Simulation summary

| Formula | Symmetry | System | Functional | Remark | Result |
|---|---|---|---|---|---|
| CoPt12Pd3 | P4/mmm | - | EAM (force field) | - | G_VRH 67.49 GPa; Hill Young's modulus EH 187.6 GPa; second-order elastic constant C11 351.0 GPa; second-order elastic constant C12 255.5 GPa; second-order elastic constant C13 251.7 GPa; second-order elastic constant C33 335.5 GPa |
| ScMn2P2 | I4/mmm | - | SevenNet-l3i5 (machine-learned potential) | doubtful: it relaxed to a cell whose proportions differ from the given one's by over 8% | G_VRH 54.90 GPa; Hill Young's modulus EH 147.0 GPa; second-order elastic constant C11 226.9 GPa; second-order elastic constant C12 151.7 GPa; second-order elastic constant C13 102.7 GPa; second-order elastic constant C33 208.9 GPa |
| orthorhombic MgMn2SSe2 | No. 44 | lattice parameters set to MgZn2SSe2 values | HSE | - | G_VRH 12.38 GPa; Hill Young's modulus EH 35.22 GPa; maximum local spin moment 4.529 Bohr magnetons; Hill-averaged Poisson ratio 0.423; longitudinal wave velocity of the polycrystalline aggregate 4.878 km s⁻¹; shear sound speed (polycrystalline) 1.783 km s⁻¹ |
| monoclinic Hf5SSe3 | No. 8 | - | MACE-MPA-0 (machine-learned potential) | - | G_VRH 41.62 GPa; Hill Young's modulus EH 107.0 GPa; Hill-averaged Poisson ratio 0.286; longitudinal wave velocity of the polycrystalline aggregate 3.710 km s⁻¹; shear sound speed (polycrystalline) 2.032 km s⁻¹; Debye temperature from elastic constants 243.5 K |